Formula, Space group, Case, Method, Remark, Result
complex of one oxygen vacancy and 2 hydrogen atoms near the a-Al2O3/a-In3GaZn2O8 interface, -, "in the amorphous In3GaZn2O8, 0.4 Å away from interface 1", HISS, one site in one model; one charge is only metastable; the passivant doesn't stay bonded at the defect; includes a wider rearrangement of the stack; the same calculation in HSE06 missed its lab check, +4/+3 CTL referenced to the VBM of amorphous In3GaZn2O8 4.92 eV
reaction N2* → 2 N* on N-terminated ε-TaN(10-11), -, -, RPBE//rev-vdW-DF2, not checked against measurements, energy of reaction with all species adsorbed separately -1.51 eV
Ru(acac)2(CO)2 adsorbed on Al-terminated RuAl(100), -, acac: acetylacetonate, rev-vdW-DF2, this method missed its lab check on binding energies, harmonic free energy of adsorption at 10 Pa and 200 °C -2.33 eV; harmonic free energy of adsorption at 10 Pa and 300 °C -1.96 eV; harmonic free energy of adsorption at 10 Pa and 400 °C -1.59 eV
amorphous Ga2O3, -, "O atom (bonded to 3 Ga at 1.85 to 1.93 Å), defect-free, quenched sample 2", LAK on r²SCAN geometries, such values missed their lab check; a learned potential made the glass, ¹⁷O NMR quadrupolar coupling parameter C_Q 4.74 MHz
clean Cu(111) vs. SiOCH modelled as methylated a-SiO2 with 2.8 Si-CH3/nm² and 1.4 OH/nm², -, "initial uptake of dicarbonyl(cyclopentadienyl)(ethyl)ruthenium after the inhibitor (dimethylamino)trimethylsilane (100 Pa; a full layer wherever it stays), precursor pressure at the surface 10 Pa", transition-state theory on rev-vdW-DF2//r²SCAN+rVV10 (no better than guessing on published processes), "this method missed its lab check on sticking probabilities; first steps on ideal surfaces, not a film's selectivity; one patch of a glass that a learned potential made; the limits are for a further step that takes 1 s or no time; the slab may have a lower form; this approach missed its lab check on selectivity; uptake on Cu(111) may be too low", lower limit of the common logarithm of the Cu(111)-to-SiOCH uptake-rate ratio at 150 °C 8.8; lower limit of the common logarithm of the Cu(111)-to-SiOCH uptake-rate ratio at 250 °C 6.7; lower limit of the common logarithm of the Cu(111)-to-SiOCH uptake-rate ratio at 350 °C 4.9; upper limit of log10 of the uptake rate on Cu(111) over that on SiOCH at 150 °C 15.1; upper limit of log10 of the uptake rate on Cu(111) over that on SiOCH at 250 °C 11.8; upper limit of log10 of the uptake rate on Cu(111) over that on SiOCH at 350 °C 9.8
a Si dangling bond (backed by three C) near the interface of SiO2 on the polar faces of 4H-SiC (model 3), -, "0.6 Å into the 4H-SiC from interface 1, the Si face, (0001), of 4H-SiC against SiO2, total charge +1, reaction: Si-H + H on an anion → bare Si + H2", r2SCAN, one path at one site in one model; the same calculation in HSE06 missed its lab check, "energy of the transition state relative to the neutral dangling bond alone, H2 in the gas and a hole at the valence edge of 4H-SiC -0.76 eV; energy of the final state relative to the neutral dangling bond alone, H2 in the gas and a hole at the valence edge of 4H-SiC -1.22 eV"
amorphous form of InGaZnO4, -, "Zn atom (with a share of the trapped electrons; neighbours O at 1.91, 2.04 and 2.12 Å; nearest metal In at 2.48 Å; 2.24 Å from the defect) at interstitial H (charge -1; as a hydroxyl; nearest metals Zn at 2.2 Å, Zn at 2.4 Å, In at 2.8 Å, Ga at 2.9 Å and Zn at 3.1 Å)", HSE06 on r²SCAN geometries, "such values missed their lab check; a learned potential made the glass; metals trap two of the electrons, and in HSE06 such forms are almost never as stable as charge +1; includes a lasting rearrangement of the glass; the sign means little, as η is near 1", nuclear quadrupole coupling constant C_Q of ⁶⁷Zn -24.1 MHz; asymmetry parameter of the nuclear quadrupole interaction 0.97
gaseous PtF4, -, "N2 bath gas at 100 Pa, reactant at 10 Pa", unimolecular rate theory on CCSD(T)//PBE0-D3(BJ), the same calculation in ωB97M-V missed its lab check on main-group rates; the program warned about an electronic state; spin-orbit coupling is treated only roughly, common logarithm of the upper bound to the total one-step unimolecular thermal decomposition rate in s⁻¹ at 100 °C -18.5; common logarithm of the upper bound to the total one-step unimolecular thermal decomposition rate in s⁻¹ at 200 °C -11.8; common logarithm of the upper bound to the total one-step unimolecular thermal decomposition rate in s⁻¹ at 300 °C -7.5; common logarithm of the upper bound to the total one-step unimolecular thermal decomposition rate in s⁻¹ at 400 °C -4.6; lower bound on the temperature at which the total one-step unimolecular decomposition rate reaches 0.01 s⁻¹ 530 °C
titanium nitride, Fm-3m, "strained along the (110) plane normal, no lateral cell relaxation", r2SCAN, "run without spin, though a magnetic state lies lower at the highest stress", stiffness of the softest long-wavelength acoustic mode at a tensile strain of 6% 146.0 GPa
BHOH adsorbed on the W(110) surface, -, -, optB88-vdW//rev-vdW-DF2, the same calculation in rev-vdW-DF2 missed its lab check, "E_form (ref. BH3(g), H2O(g), H2(g)) -3.03 eV"
quartz (silica), P3_221, "N–C complex (N_O–C_O), charge +1, C1 symmetry, local vibrational mode: the highest of 2, mainly a stretch of N-C", r2SCAN, -, proportion of the vibrational mode's kinetic energy localised on the carbon of the defect 0.54; proportion of the vibrational mode's kinetic energy localised on the nitrogen of the defect 0.44; tilt of the defect C atom's oscillation direction away from the c-axis 57 °
gas-phase ion-pair formation e⁻ + TaO(OMe)2 → TaO(OMe)⁺ + OCH3⁻ + e⁻, -, -, PBE0-D3(BJ)//ωB97X-D3(BJ), not checked against measurements, thermodynamic energy threshold E_thr at 0 K 10.72 eV